Simulation summary

Compound, Space group, System, Method, Remark, Result
Ba2Cu4Zn5(100) surface, C2/m, 5.1 Å film, HSE, doubtful: it includes the strain energy of another functional's geometry, E_surf 0.59 J/m²
YRhAu2, P4/mmm, "neutral missing Y atom (VY), 32-atom cell, from the pure elements", r²SCAN+SOC, -, formation energy E_f 4.14 eV
Rb2UO4(100) surface, I4/mmm, 8.7 Å film, HSE, -, calculated band gap 3.29 eV
ordered Be2Hf0.75Zr0.25, Fmmm, -, r²SCAN, -, theoretical density 7.325 g/cm3; average nearest-neighbor distance ⟨d_NN⟩ 2.351 angstrom; unit-cell parameter a 6.383 angstrom; length of lattice vector b 7.572 angstrom; c-axis lattice parameter 13.11 angstrom; Hf–neighbour distance averaged over the 12 closest atoms 2.703 angstrom
SrLa2Cu4Ag2, Amm2, -, PET-OMAD-S (machine-learned potential), doubtful: it relaxed to a cell whose proportions differ from the given one's by over 8%, ΔH_f -0.11 eV atom⁻¹
CaScCuSe3, Cmcm, "Ni-on-Cu substitution (NiCu), 1 in 6", r²SCAN+rVV10, -, total spin magnetic moment of the cell 1 Bohr magnetons; maximum site-projected spin moment 0.801 Bohr magnetons
FeGa5, I4/mcm, "Al-on-Fe substitution (AlFe), 1 in 8", r²SCAN+rVV10, doubtful, total spin magnetic moment of the cell 10.61 Bohr magnetons
HfPd2Au6(100) surface, C2/m, 11.7 Å film, r²SCAN, -, E_surf 1.07 J/m²
CsAuC2(110) surface, P4/mmm, 6.7 Å film, PET-MAD-S 1.6 (machine-learned potential), -, E_surf 0.16 J/m²
chalcopyrite CdSnAs2, I-42d, "W-on-Cd substitution (WCd), 1 in 8", GGA-PBEsol, -, substitutional energy 2.71 eV
Pd8Cu2In(001) surface, C2/m, 11.8 Å film, HSE, doubtful: it includes the strain energy of another functional's geometry, E_surf 1.56 J/m²
V2ZnN, P63/mmc, -, BEEF-vdW, doubtful: it includes the strain energy of another functional's geometry, ΔH_f -0.61 eV atom⁻¹
rhombohedral BaCN2, -, "Al-on-C substitution (AlC), 1 in 12", AM05, -, total spin magnetic moment of the cell 0.999 Bohr magnetons; maximum site-projected spin moment 0.183 Bohr magnetons
Y8Ni, P-62m, "Er-on-Y substitution (ErY) (14-fold site), 6.25% Er", GGA-PBEsol, doubtful, total spin magnetic moment of the cell 2.265 Bohr magnetons
Hf4InSn, P4/mcc, "Nb substituting for Hf, 1 in 16", r²SCAN+rVV10, -, DOS within ~0.4 eV of E_F 0.597 states/eV per atom
Ba3LaSn2O9, P-3m1, -, r²SCAN, -, unit-cell parameter a 6.043 angstrom; c-axis lattice parameter 7.535 angstrom